[r2SCAN-D4//ωB97X-D3(BJ)] dissociation of SbO(OH) into Sb(OH) and O in the gas phase (remark: not checked against measurements): D_0 = 4.85 eV
[B2GP-PLYP-D3(BJ)//ωB97X-D3(BJ)] gas-phase dissociation AlMe(NEt2) → Al(NEt2) + CH3 (remark: not checked against measurements): D_0 = 1.65 eV
[B2GP-PLYP-D3(BJ)//ωB97X-D3(BJ)] the gas-phase dissociation Nb(NtBu)Br3 → NbBr3 + NtBu (remark: not checked against measurements; the double hybrid and the other functionals disagree): D_0 = 6.20 eV
[B2GP-PLYP-D3(BJ)//ωB97X-D3(BJ)] gas-phase dissociation Ir(EtCp)2 → Ir(EtCp) + EtCp (remark: not checked against measurements): D_0 = 4.94 eV
[CCSD(T)//ωB97X-D3(BJ)] gas-phase dissociation n-C5H12 → nBu + CH3, parent molecule: pentane (remark: not checked against measurements): D_0 = 3.76 eV
[r2SCAN-D4//ωB97X-D3(BJ)] the gas-phase dissociation MoO2FCl → MoO2F + Cl (remark: not checked against measurements): D_0 = 4.43 eV
[PBE0-D3(BJ)//ωB97X-D3(BJ)] the gas-phase dissociation GaS → Ga + S (remark: not checked against measurements): D_0 = 3.61 eV
[PBE0-D3(BJ)//ωB97X-D3(BJ)] dissociation of TeCl3 into TeCl2 and Cl in the gas phase (remark: not checked against measurements): D_0 = 1.76 eV
[B2GP-PLYP-D3(BJ)//ωB97X-D3(BJ)] the gas-phase dissociation InH2(OSiMe3) → InH(OSiMe3) + H (remark: not checked against measurements): D_0 = 2.82 eV
[r2SCAN-D4//ωB97X-D3(BJ)] gas-phase dissociation AsH2(NHtBu) → AsH(NHtBu) + H (remark: not checked against measurements): D_0 = 2.73 eV
[CCSD(T)//ωB97X-D3(BJ)] dissociation of ZnCl(NH2) into Zn(NH2) and Cl in the gas phase (remark: not checked against measurements): D_0 = 4.69 eV
[ωB97M-V//ωB97X-D3(BJ)] gas-phase dissociation ZnMe(NHtBu) → Zn(NHtBu) + CH3 (remark: not checked against measurements): D_0 = 3.29 eV
[r2SCAN-D4//ωB97X-D3(BJ)] the gas-phase dissociation ZrF(NMe2) → ZrF + NMe2 (remark: not checked against measurements; a ground state's spin is unsure): D_0 = 3.85 eV
[B2GP-PLYP-D3(BJ)//ωB97X-D3(BJ)] gas-phase dissociation Sn(tBu)(NMe2)3 → Sn(tBu)(NMe2)2 + NMe2 (remark: not checked against measurements): D_0 = 2.49 eV
[B2GP-PLYP-D3(BJ)//ωB97X-D3(BJ)] dissociation of AsCl3 into AsCl2 and Cl in the gas phase (remark: not checked against measurements): D_0 = 3.10 eV
[PBE0-D3(BJ)//ωB97X-D3(BJ)] removal of NH3 from gaseous LaCl3(NH3) to leave LaCl3 (remark: not checked against measurements): D_0 = 1.22 eV